Au1 Ba4 Cu1 (No. 10) by r²SCAN+rVV10 → density of states within about 0.4 eV of the Fermi level 0.882 states/eV per atom
LuIrCoIn (Imm2) by rev-vdW-DF2 → density of states within about 0.4 eV of the Fermi level 0.526 states/eV per atom
Al2 Li3 Mg1 Zn6 (No. 160) by r²SCAN+D3(BJ) → density of states within about 0.4 eV of the Fermi level 0.218 states/eV per atom
LaZn3Si (Fmm2) by SOGGA → density of states within about 0.4 eV of the Fermi level 0.285 states/eV per atom
Sc4Au6CuPd (I4mm) by LDA → density of states within about 0.4 eV of the Fermi level 0.398 states/eV per atom
ordered Sr0.5Ca0.5Sb2 (No. 2) by AM05 → density of states within about 0.4 eV of the Fermi level 0.318 states/eV per atom
Cr1 Mn2 Mo3 V6 (No. 65) by r2SCAN → density of states within about 0.4 eV of the Fermi level 0.675 states/eV per atom, shear modulus (Hill average) 77.75 GPa, Young's modulus (Hill average) 210.5 GPa, highest zone-centre vibration of the computed cell 343.8 cm⁻¹, energy of mixing from V2MoCr and V2MoMn in the P4/mmm structure -7.045 meV/atom, Poisson's ratio (Hill average) 0.354
Au1 Cu1 Mn1 Pt1 (No. 47), with the lattice vectors of MnIrPtAu by AM05 → density of states within about 0.4 eV of the Fermi level 0.338 states/eV per atom, largest spin moment on one atom 3.931 μB
Ba1 Mn2 O1 Sb2 (No. 123) by PBEsol → density of states within about 0.4 eV of the Fermi level 0.614 states/eV per atom, shear modulus (Hill average) 30.04 GPa, Young's modulus (Hill average) 77.57 GPa, highest zone-centre vibration of the computed cell 372.9 cm⁻¹, largest spin moment on one atom 2.988 μB, Poisson's ratio (Hill average) 0.291
Ca6InGaO2 (Fm-3m) by HSE12s → density of states within about 0.4 eV of the Fermi level 0.462 states/eV per atom, highest zone-centre vibration of the computed cell 335.0 cm⁻¹
Au1 Hf1 Nb1 Ta1 (No. 139) by HSE06 → density of states within about 0.4 eV of the Fermi level 0.680 states/eV per atom, shear modulus (Hill average) 58.30 GPa, Young's modulus (Hill average) 156.9 GPa, highest zone-centre vibration of the computed cell 218.1 cm⁻¹, energy of mixing from Ta2NbAu and Hf2NbAu in the P4/mmm structure -15.78 meV/atom, Poisson's ratio (Hill average) 0.346
In1 Mn1 (No. 123) by HSE06 → density of states within about 0.4 eV of the Fermi level 0.339 states/eV per atom, spin polarisation near the Fermi level -8.43 %, largest spin moment on one atom 4.510 μB
Cu6 In1 Rh3 Sn2 (No. 12), under +1.5% shear between [010] and [100] by optB86b-vdW → density of states within about 0.4 eV of the Fermi level 0.380 states/eV per atom
As1 La6 P3 Se2 (No. 5), +0.8% equibiaxial strain in (100) by r²SCAN+SOC → density of states within about 0.4 eV of the Fermi level 0.338 states/eV per atom, energy relative to the unstrained cell 1.352 meV/atom, mean in-plane stress, positive in tension 0.952 GPa
Co2 Nb1 Si2 (No. 69) by HSE06 → density of states within about 0.4 eV of the Fermi level 0.313 states/eV per atom, highest zone-centre vibration of the computed cell 561.3 cm⁻¹
Sr4CoAu (P4/mmm) by r2SCAN → density of states within about 0.4 eV of the Fermi level 0.810 states/eV per atom, largest spin moment on one atom 1.821 μB
HfIn5Pt4 (C2/m) by r2SCAN → density of states within about 0.4 eV of the Fermi level 0.252 states/eV per atom, shear modulus (Hill average) 48.23 GPa, Young's modulus (Hill average) 128.8 GPa, highest zone-centre vibration of the computed cell 184.8 cm⁻¹, energy of mixing from Hf3Pt2 and In3Pt2 in the P-3m1 structure -52.03 meV/atom, Poisson's ratio (Hill average) 0.336
Co4 Ge1 In3 (No. 47) by rVV10 → density of states within about 0.4 eV of the Fermi level 0.654 states/eV per atom, spin polarisation near the Fermi level -7.27 %, largest spin moment on one atom 0.758 μB
Co1 Ir2 (No. 164) by optB86b-vdW → density of states within about 0.4 eV of the Fermi level 1.208 states/eV per atom, spin polarisation near the Fermi level -13.39 %, largest spin moment on one atom 1.432 μB
Mo1 Pt3 Zn2 (No. 123) by r²SCAN+SOC → density of states within about 0.4 eV of the Fermi level 0.423 states/eV per atom
C15 ZrCr2 (No. 227) by HSE06 → density of states within about 0.4 eV of the Fermi level 0.523 states/eV per atom
ordered CoSi1.5Ge0.5 (No. 224) by PBEsol (remark: doubtful) → density of states within about 0.4 eV of the Fermi level 0.351 states/eV per atom
ordered InAs0.75P0.25 (No. 221) by HSE06 → density of states within about 0.4 eV of the Fermi level 0.390 states/eV per atom, energy of mixing from InP and InAs in the Fm-3m structure 9.587 meV/atom
As1 Ga3 N2 (No. 156) by AM05 → density of states within about 0.4 eV of the Fermi level 0.093 states/eV per atom